Simulation summary

indium zinc oxide (amorphous, 1 In per 5 Zn), O atom (bonded to 2 In and 2 Zn; 3.29 Å from the defect) at an O vacancy (charge 0; the missing O was bonded to 4 Zn; nearest metals Zn at 1.6 Å, Zn at 1.7 Å, Zn at 1.8 Å, Zn at 2.0 Å and Zn at 3.4 Å)
functional: r2SCAN
remark: not checked against measurements; a learned potential made the glass; with the core hole its sign may differ
initial-state O 1s binding energy relative to the average for oxygen in the defect-free film: 0.06 eV
initial-state ΔBE(O 1s) vs. the same atom without the defect: -0.06 eV

MoF5* + Si* → MoF4* + SiF* step on Mo/Si-terminated MoSi2(110) (tetragonal phase)
functional: harmonic transition-state theory on rev-vdW-DF2
remark: this method missed its lab check on barriers; a much lower path may exist
log10 of the site-normalized forward rate constant in s⁻¹ at unit coverages, 200 °C: 0.9
log10 of the site-normalized forward rate constant in s⁻¹ at unit coverages, 300 °C: 3.0
log10 of the site-normalized forward rate constant in s⁻¹ at unit coverages, 400 °C: 4.5
log10 of the site-normalized backward rate constant in s⁻¹ at unit coverages, 300 °C: -4.3

substitutional Ti on the Sc site at the Al3Sc(111)/Ru(0001) coincidence interface, 1 solute per 0.87 nm², 3:13 surface unit cell match, twist angle 16.1°, Ru strain 2.7% and 2.7%
functional: r2SCAN
remark: not checked against measurements; an idealized interface, with no sites tried inside the Ru; the conductor would break within itself first
free-surface segregation energy from a substitutional site in bulk Al3Sc (negative if bound), solute on the Al3Sc fracture surface: -0.24 eV

amorphous Ga-Zn oxide (Ga:Zn = 1:5), mean spectrum of 8 random O atoms, defect-free, quenched sample 1, 1 eV broadening, energy scale calibrated to ZnO's measured peak
functional: r2SCAN with a full core hole
remark: such values missed their lab check; a learned potential made the glass
E_onset (O K-edge, σ = 0.25 Mb): 532.44 eV
centroid energy of the O K-edge absorption spectrum between 528 and 548 eV: 538.61 eV
energy of the absorption maximum in the single-peaked O K-edge spectrum: 535.6 eV

monoclinic ZrO2 [P21/c], oxygen–tantalum defect pair (O_i–Ta_Zr), charge 0, spin 1/2, about C1 symmetry, nucleus: O with 1 O at 2.03 Å and 3 Zr at 2.10 to 2.21 Å, 2.03 Å from the atom with the most spin
functional: r2SCAN on HSE06 geometries
remark: this charge is never the stable one
¹⁷O quadrupole coupling constant: -4.20 MHz
Voronoi spin population of the atom: 0.398 electrons

H interstitial near the Si(001) interface with Si4O5N2, 1.3 Å from interface 1 into the Si, q = +1: bonded to 1 N, q = -1: bonded to 1 Si
functional: HISS
remark: one site in one model; its rebonding leaves an atom further out short of a bond; its depth differs with its charge; the same calculation in HSE06 missed its lab check
Hubbard U of the defect level, U_eff, with q = 0 as the middle charge state: -0.72 eV

cristobalite-like GeSe2 [I-42d], tungsten interstitial (W_i)
functional: r2SCAN+rVV10
remark: the spin is unsure; a lower state may be missing
number of unpaired electrons in the +3 charge state: 3
number of unpaired electrons in the +2 charge state: 2
number of unpaired electrons in the +1 charge state: 1
number of unpaired electrons in the 0 charge state: 0.0
number of unpaired electrons in the -1 charge state: 1
number of unpaired electrons in the -2 charge state: 0.0

gaseous SnMe3(SiH3), name: trimethyl(silyl)tin
functional: G0W0@ωB97X-D3(BJ)//ωB97X-D3(BJ)
binding energy of occupied level 1 counted down from the HOMO, degenerate levels counted once: 9.5 eV

the product complex of the gas-phase ligand exchange TaHI4 + AlH3 → TaH2I3 + AlH2I, singlet
functional: ωB97X-D3(BJ)
entropy relative to the separated reactants at 298 K and 1 bar: -150.0 J/(mol K)
Ta···Al separation in the additional bonding contact between the reactants: 2.88 Å
Ta–Al Mayer BO (additional inter-reactant bond): 0.34
Ta···H separation in the additional bonding contact between the reactants: 1.82 Å
Ta–H Mayer BO (additional inter-reactant bond): 0.58
I···Al separation in the additional bonding contact between the reactants: 2.59 Å

silanol-terminated SiO2(101) in the α-cristobalite structure, α_OH = 4.9 OH/nm² (single silanols only), reaction O-H* + Cr(acac)3 → O-Cr(acac)2* + Hacac (first ligand exchange), in-plane supercell area 1.63 nm²
functional: RPBE//r2SCAN+rVV10
remark: r2SCAN+rVV10 missed its lab check on barriers; the path ends above the lowest product, and the step's own rise may be far lower; the saddle may be that of another motion
overall energy barrier including desorption (largest rise from any state to a later one): 1.65 eV

ZnTe (space group F-43m) doped with Na to 1.1×10²¹ cm⁻³ (6.25% substitution of Zn), periodically repeated neutral impurity, at the pure host's r2SCAN+rVV10 lattice constants, SOC not included
functional: TASK on r2SCAN geometries
remark: not checked against measurements
band velocity renormalization v/v_undoped at the Fermi surface (corrected for Brillouin-zone folding): 0.84
band-unfolding weight on the Fermi surface: 80 %
Na-derived fraction of the band at the Fermi level E_F: 0.2 %
contribution of the replaced host atom to the band at the Fermi surface before doping: 1.1 %

rhombohedral Bi2Te3 [R-3m], interstitial O
functional: r2SCAN+rVV10
nearest-neighbour distance d_NN of O (neighbour: Bi), charge -2: 2.25 Å